Simulation summary

With HSE06, we obtain for Y4C3 (space group I-43d) (at 1.5 GPa) a lattice parameter a of 7.810 Å, a density of 5.461 g cm⁻³, an average nearest-neighbor distance of 2.419 Å, a minimum first-shell coordination distance d_min of Y of 2.419 Å, a d_max from Y to its first coordination shell of 2.419 Å and a ΔV/V0 of -1.706 %.
Calculations on C18H12N2O2 (space group C2) (at 4 GPa) with r2SCAN+D3(BJ) yield a lattice parameter a of 14.28 Å, a lattice constant c of 4.954 Å, a density of 1.723 g cm⁻³, an average nearest-neighbor distance of 1.159 Å, a minimum first-shell coordination distance d_min of C of 1.074 Å and a d_max from C to its first coordination shell of 1.449 Å.